{"compound": "baddeleyite (zirconia)", "system": "Sc substitutional on Zr neighboring a C substitutional on O, charge 0, spin 1/2, on the O site with 3 Zr at a mean 2.09 Å, about C1 symmetry, nucleus: Zr with 6 O at 2.11 to 2.29 Å and 1 C at 2.22 Å, 2.22 Å from the atom with the most spin", "method": "HSE06 hybrid DFT", "remark": "this charge is never the stable one", "f-orbital spin population in the atom's PAW sphere [electrons]": 0.001}